Computed values

* fluorinated m-HfO₂(001) with 7.6 bridging F nm⁻², plus 0.9 nm⁻² O → 2 F replacements, recoil ejection of HfF from the surface, centre-of-mass kick of 16.03 eV on HfF along the outward normal, anchored by 3 Hf-O and 3 Hf-F bonds, Hf 1.70 Å under the highest atom, 1.06 nm² cell, 0 K, one trajectory, fragment defined as the kicked atoms plus attached ligands, excluding any that came off: r²SCAN molecular dynamics (remark: may be off, as the trajectory didn't conserve energy well) greatest force pulling the departing fragment back 6.11 eV/Å, rise of the departing fragment at the maximum attractive force 1.79 Å